According to r²SCAN+rVV10, a 5-layer stack of InSe in AbbA CaaC BccB CaaC AbbA stacking (site order: bottom to top, uppercase = anion) (remark: not checked against measurements) has a conduction band minimum relative to the vacuum above (at Γ) of -4.571 eV, a share of the conduction band minimum on layer 1 from the bottom of 15 %, a share of the conduction band minimum on layer 2 from the bottom of 23 %, a share of the conduction band minimum on layer 3 from the bottom of 25 %, a share of the conduction band minimum on layer 4 from the bottom of 23 % and a share of the conduction band minimum on layer 5 from the bottom of 15 %.